r²SCAN predicts that H_i near the a-Al2O3/a-SiO2 interface (2.1 Å into the amorphous Al2O3 from interface 1, bonded to 1 O at charge +1, bonded to 2 Al at charge -1) (remark: one site in one model; shallow levels aren't counted; its depth differs with its charge) has a stable charge with the Fermi level at the VBM of amorphous Al2O3 of 1 e and a stable charge with the Fermi level at the CBM of amorphous Al2O3 of -1 e.